DFT results

| crystal | case | method | remark | integrated IR absorption intensity per cell, summed over both in-plane polarisations [km/mol] |
|---|---|---|---|---|
| amorphous SiO2 with 4.1 OH per nm² | band of the Si-O stretch of OH bonded to Si (3 modes per cell) at the reacting site before the step O-H* + O-Hf(OH)3* → (O)2Hf(OH)2* + H2O (earlier: HfCl4 binds at O-H and loses Cl as HCl, then H2O replaces the grafted group's Cl with OH, releasing HCl (three times)), 1.5 nm² cell | DFT (PBEsol) | not checked against measurements; one small patch, and a learned potential made the glass; rough, from few k-points | 450 |